Computed values

According to ωB97M-V//ωB97X-D3(BJ), gaseous SnCl3(hfac) (name: trichloro(hexafluoroacetylacetonato)tin) has a C 2p share of the orbital emptied by vertical ionization of 54 %, a O 2p share of the orbital emptied by vertical ionization of 37 %, a Cl 3p share of the orbital emptied by vertical ionization of 5 % and a root-mean-square radius of the orbital emptied by vertical ionization of 1.9 Å.